DFT results

ωB97X-D3(BJ) gives the transition state of the gas-phase ligand exchange Mo(CH2CHCH2)Cp(CO)2 + SiCl4 → MoCpCl(CO)2 + SiCl3CH2CHCH2 (reaction path with spin multiplicity 1) a Mo-C distance (breaking bond) of 2.15 Å, a Mo-C Mayer bond order (breaking bond) of 1.55, a Si-Cl distance (breaking bond) of 2.93 Å, a Si-Cl Mayer bond order (breaking bond) of 0.27, a Mo-Cl distance (forming bond) of 3.53 Å and a Mo-Cl Mayer bond order (forming bond) of 0.10.